First-principles data

Compound  Space group  System  Theory  Energy of substitution [eV]
Pd2Au2Al  I4/mmm  Sn replacing Al, substitution level 1/5  SevenNet-0 (machine-learned potential)  1.35